Computed values

We ran PBEsol on hexagonal TaScGeO in P-6m2 and found that its volume is 14 Å³ per atom.
We ran HSE06 on cubic TlO4Cl in F-43m (-1.5% (001) biaxial strain) and found that its calculated smallest direct gap is 6.325 eV.
We ran vdW-DF-cx on trigonal ZnPb2Te3 in P-3m1 and found that its volume is 31 Å³ per atom.
We ran MACE-MPA-0 (machine-learned potential) on monoclinic ScLuSi2O7 in C2 and found that its shear modulus (Hill average) is 69.95 GPa, its Young's modulus (Hill average) is 182.1 GPa, its Poisson's ratio (Hill average) is 0.301, its longitudinal speed of sound in a polycrystal is 7.176 km/s, its transverse speed of sound in a polycrystal is 3.826 km/s and its elastic Debye temperature is 551.9 K.
We ran HSE06@PBE on orthorhombic Ta2LiRbO6 in Pmm2 (+2% strain along [100], no Poisson relaxation) and found that its calculated band gap is 3.9 eV.
When orthorhombic MoRu11 in Pmm2 is calculated with vdW-DF-C09, the density of states within about 0.4 eV of the Fermi level is 0.862 states/eV per atom.
We ran PBEsol on CuAu-ordered InGaP2 (+1.6% (001) biaxial strain) and found that its energy relative to the unstrained cell is 3.682 meV/atom and its mean in-plane stress, positive in tension is 1.658 GPa.
We ran r2SCAN+D3(BJ) on cubic Sb2O3 in Fd-3m ((001) biaxial strain, ε∥ = +1%, ε⊥ = 0) and found that its energy relative to the unstrained cell is 0.293 meV/atom and its mean in-plane stress, positive in tension is 0.603 GPa.
When FeNi3B3 in Cc (+0.8% biaxial strain in the (001) plane) is calculated with PBE, the volume is 9 Å³ per atom.
We ran SevenNet-l3i5 (machine-learned potential) on rhombohedral TaLaBa2O6 in R-3 and found that its volume is 17 Å³ per atom.
When SnSiGe2 in P3m1 (-1.5% biaxial strain in the (0001) plane) is calculated with PBEsol, the volume is 24 Å³ per atom.
When hexagonal Co6WTa in P-6m2 is calculated with PBE, the density of states within about 0.2 eV of the Fermi level is 0.846 states/eV per atom, the spin polarisation near the Fermi level is 10.15 % and the largest spin moment on one atom is 0.400 μB.
When orthorhombic Sn3C2 in Imm2 is calculated with rev-vdW-DF2, the volume is 19 Å³ per atom.
When trigonal Mg3P2 in P-3m1 (+1% (0001) biaxial strain) is calculated with r2SCAN, the calculated band gap is 1.6 eV. In experiments on unstrained Mg3P2 (Ia-3), the band gap is 1.6 eV (approximate value).
We ran HSE06@PBE on HfSi3O8 in Fmm2 (at 3 GPa) and found that its calculated smallest direct gap is 6.587 eV.
We ran PBE+U on rhombohedral MnMgBa3O6 in R-3c and found that its largest spin moment on one atom is 3.150 μB.
We ran r2SCAN on B2 AlNi (10 GPa) and found that its calculated band gap is 0.0 eV. As measured, AlNi (CsCl structure, Pm-3m) at ambient pressure has a band gap of 0 eV (metallic, no gap).
We ran LDA on alpha-NiS (uniaxially strained by +0.75% along [1-100]) and found that its density of states within about 0.2 eV of the Fermi level is 0.605 states/eV per atom, its mean Fermi velocity is 3.585 10⁵ m/s, its energy relative to the unstrained cell is 0.241 meV/atom and its uniaxial stress, positive in tension is 0.697 GPa.
We ran PBE+D3(BJ) on orthorhombic AuInO in Cmme and found that its formation energy is -0.2 eV per atom.
We ran PBEsol on FeRhAl2 in Fm-3m and found that its mean Fermi velocity is 3.933 10⁵ m/s, its shear modulus (Hill average) is 115.3 GPa, its Young's modulus (Hill average) is 290.2 GPa, its elastic constant C11 is 331.1 GPa, its elastic constant C12 is 135.2 GPa and its elastic constant C44 is 128.5 GPa.
When InScO3 in R32 is calculated with LDA, the hole mass (harmonic mean over directions) is 1.385 m_e.
When orthorhombic GaIn2NAs2 in Imm2 (+2.4% (010) biaxial strain) is calculated with PET-OMat-S (machine-learned potential), the volume is 23 Å³ per atom.
We ran PBE on orthorhombic NiPtSi2 in Pmn2_1 (uniaxially strained by +0.75% along [010]) and found that its longest distance from Ni to its first shell of neighbours is 2.833 Å and its mean transverse strain is -0.274 %.
When hexagonal perovskite NiRbCl3 (-2.25% (0001) biaxial strain) is calculated with PBE, the magnetic moment is 0.4 μB per atom.